DFT results

SevenNet-0 (machine-learned potential) predicts that trigonal Pt2Co3 (P-3m1) has a lowest ω_opt(Γ) (< 0 if imaginary) of 24.94 cm-1.
PET-OMat-S (machine-learned potential) gives tetragonal Hf2Ir2Co2InSn (P-4m2) a lowest ω_opt(Γ) (< 0 if imaginary) of 81.62 cm-1.
PBEsol predicts that tetragonal ordered Sn0.8Ge0.2Te (I4/mmm) has a lowest ω_opt(Γ) (< 0 if imaginary) of -82.32 cm-1.
PBEsol predicts that Nb5Mo4 (P-3m1) has a lowest ω_opt(Γ) (< 0 if imaginary) of 128.5 cm-1.
MACE-MPA-0+D3(BJ) (machine-learned potential) predicts that hexagonal ordered In0.5Ga0.5S0.5Se0.5 (P6_3mc) has a lowest ω_opt(Γ) (< 0 if imaginary) of 20.20 cm-1.
MACE-MPA-0 (machine-learned potential) gives monoclinic Sr2Y2O2S3 (C2/m) a lowest ω_opt(Γ) (< 0 if imaginary) of 82.19 cm-1.
r2SCAN predicts that orthorhombic Ru2Ni (Cmcm) has a lowest ω_opt(Γ) (< 0 if imaginary) of 126.1 cm-1.
PET-OMAD-S+D3(BJ) (machine-learned potential) gives monoclinic benzene (C6H6) (P2_1/c) a lowest ω_opt(Γ) (< 0 if imaginary) of 49.27 cm-1.
PBEsol predicts that hexagonal YAlCO (P6_3mc) has a lowest ω_opt(Γ) (< 0 if imaginary) of 101.5 cm-1, an average high-frequency dielectric constant of 7.596, a lowest photon energy hν with α ≥ 10 μm⁻¹ of 2.429 eV, a reflectivity at 589 nm of 30.00 %, a RI at 589 nm of 3.422 and an extinction coefficient at 589 nm of 0.044.
PET-OMat-S (machine-learned potential) predicts that Zr2Ti2Ru3N7 (R3m) has a lowest ω_opt(Γ) (< 0 if imaginary) of 77.38 cm-1.
PBEsol gives K2FeSe2O6 (R-3m) a lowest ω_opt(Γ) (< 0 if imaginary) of 49.61 cm-1.
PBEsol gives tetragonal Cu2CdSiSe4 (I-42m) a lowest ω_opt(Γ) (< 0 if imaginary) of 42.58 cm-1, a lowest photon energy hν with α ≥ 10 μm⁻¹ of 1.700 eV, a reflectivity at 589 nm of 31.78 %, a RI at 589 nm of 3.344, an extinction coefficient at 589 nm of 0.859 and a RI at 193 nm of 2.030.
SevenNet-l3i5 (machine-learned potential) predicts that tetragonal LiAgGaBO4 (I-4) has a lowest ω_opt(Γ) (< 0 if imaginary) of 87.09 cm-1.
PET-OMat-S (machine-learned potential) predicts that IrNi2Sn (P4/mmm) has a lowest ω_opt(Γ) (< 0 if imaginary) of 90.52 cm-1.
MACE-MPA-0 (machine-learned potential) gives monoclinic Sr2Ti3O8 (C2/m) a lowest ω_opt(Γ) (< 0 if imaginary) of -81.95 cm-1.
PBEsol gives scheelite-type CaMoO4 (-1% biaxial strain in the (001) plane) a lowest ω_opt(Γ) (< 0 if imaginary) of 97.15 cm-1, an average high-frequency dielectric constant of 4.114, a n_avg (long-wavelength limit, mean over directions) of 2.028 and a signed birefringence (nε − nω) of 0.018. Experimentally, unstrained CaMoO4 (I41/a) has a refractive index of 1.97. Experimentally, unstrained CaMoO4 (powellite, I41/a) has a size of the birefringence of 0.011 (at 589 nm).
rVV10 predicts that triclinic C18H10F2N2O4 (P-1) (at 3 GPa) has a lowest ω_opt(Γ) (< 0 if imaginary) of 72.13 cm-1.
HSE06 gives tetragonal HfFeIr2 (P4/mmm) (remark: doubtful: the cell isn't fully relaxed) a lowest ω_opt(Γ) (< 0 if imaginary) of 121.8 cm-1.
MACE-MPA-0 (machine-learned potential) gives tetragonal TiWCo4Ag2 (P-4m2) a lowest ω_opt(Γ) (< 0 if imaginary) of 87.20 cm-1.
PET-OMat-S (machine-learned potential) gives orthorhombic KLaHf2O6 (Amm2) a lowest ω_opt(Γ) (< 0 if imaginary) of -26.16 cm-1.
r²SCAN+D3(BJ) predicts that monoclinic C3H5AuClN (P2_1/m) (at 0.5 GPa) has a lowest ω_opt(Γ) (< 0 if imaginary) of 32.86 cm-1.
PET-OMat-S (machine-learned potential) predicts that tetragonal Ru12Al2Ge (I4/m) has a lowest ω_opt(Γ) (< 0 if imaginary) of 104.3 cm-1.
SevenNet-l3i5 (machine-learned potential) gives trigonal NbTaSi3C5 (P3m1) a lowest ω_opt(Γ) (< 0 if imaginary) of 61.08 cm-1.
SevenNet-0 (machine-learned potential) gives Ac2SeH4 (R-3m) a lowest ω_opt(Γ) (< 0 if imaginary) of 57.43 cm-1.
rVV10 predicts that monoclinic SnF4 (C2/c) (at 1 GPa) has a lowest ω_opt(Γ) (< 0 if imaginary) of 108.6 cm-1.
PET-OMAD-S (machine-learned potential) gives W2NbAl5 (I4/mmm) a lowest ω_opt(Γ) (< 0 if imaginary) of 92.95 cm-1.
r²SCAN+D3(BJ) gives CO2 (P42/mnm) (at 4 GPa) a lowest ω_opt(Γ) (< 0 if imaginary) of 145.9 cm-1.
SevenNet-0 (machine-learned potential) gives orthorhombic W2B3 (Imm2) a lowest ω_opt(Γ) (< 0 if imaginary) of 50.44 cm-1.
rev-vdW-DF2 predicts that rhombohedral MgIn2S4 (R-3m) has a lowest ω_opt(Γ) (< 0 if imaginary) of 34.39 cm-1.
SevenNet-0 (machine-learned potential) gives monoclinic LiSb3O8 (C2/m) a lowest ω_opt(Γ) (< 0 if imaginary) of 31.09 cm-1.
MACE-MPA-0 (machine-learned potential) gives rhombohedral Ga3Ge2 (R-3m) (remark: doubtful: it relaxed to a cell whose proportions differ from the given one's by over 8%) a lowest ω_opt(Γ) (< 0 if imaginary) of 66.34 cm-1.
PET-MAD-S 1.6 (machine-learned potential) gives TiRu8 (I4/mmm) a lowest ω_opt(Γ) (< 0 if imaginary) of 124.5 cm-1.